Crystal, Symmetry, Functional, Result
Ni2TaGa, P63/mmc, r²SCAN, mean Bader basin volume (Ni) 13.0 Å³; mean Bader basin volume (Ta) 14.0 Å³; mean Bader basin volume (Ga) 13.0 Å³
BaZnIn4, Cmcm, r²SCAN, mean Bader basin volume (Ba) 27.7 Å³; mean Bader basin volume (Zn) 19.7 Å³; mean Bader basin volume (In) 28.7 Å³
SrCaAuAl, Amm2, r²SCAN, mean Bader basin volume (Sr) 22.3 Å³; mean Bader basin volume (Ca) 17.4 Å³; mean Bader basin volume (Au) 45.2 Å³; mean Bader basin volume (Al) 32.3 Å³
CaLaNiFeO6, Pc, r²SCAN+U, mean Bader basin volume (Ca) 11.4 Å³; mean Bader basin volume (La) 16.7 Å³; mean Bader basin volume (Ni) 7.7 Å³; mean Bader basin volume (Fe) 6.4 Å³; mean Bader basin volume (O) 11.5 Å³
Bi2ZnCrO6, P1, r²SCAN+U, mean Bader basin volume (Bi) 18.4 Å³; mean Bader basin volume (Zn) 9.3 Å³; mean Bader basin volume (Cr) 7.0 Å³; mean Bader basin volume (O) 12.4 Å³
C11H10Cl2N2, Cc, r²SCAN+rVV10, mean Bader basin volume (C) 9.6 Å³; mean Bader basin volume (H) 5.8 Å³; mean Bader basin volume (N) 14.5 Å³; mean Bader basin volume (Cl) 29.7 Å³
Sr2RuSbO6, P21/c, r²SCAN, mean Bader basin volume (Sr) 15.5 Å³; mean Bader basin volume (Ru) 12.0 Å³; mean Bader basin volume (Sb) 8.9 Å³; mean Bader basin volume (O) 12.5 Å³
Ba8In3, P-1, r²SCAN, mean Bader basin volume (Ba) 38.7 Å³; mean Bader basin volume (In) 67.3 Å³
ordered Sr0.5Ca0.5AgF3, P2_1/c, r²SCAN, mean Bader basin volume (Ag) 20.2 Å³; mean Bader basin volume (Sr) 16.7 Å³; mean Bader basin volume (Ca) 11.5 Å³; mean Bader basin volume (F) 15.2 Å³
Ba2MgIn3, Cm, r²SCAN, mean Bader basin volume (Ba) 31.1 Å³; mean Bader basin volume (Mg) 13.3 Å³; mean Bader basin volume (In) 41.0 Å³
SrY3Pt8, P3m1, r²SCAN, mean Bader basin volume (Sr) 16.1 Å³; mean Bader basin volume (Y) 14.9 Å³; mean Bader basin volume (Pt) 21.0 Å³
La6CoRuSn2, I4/mmm, r²SCAN, mean Bader basin volume (La) 26.2 Å³; mean Bader basin volume (Co) 19.6 Å³; mean Bader basin volume (Ru) 24.9 Å³; mean Bader basin volume (Sn) 52.5 Å³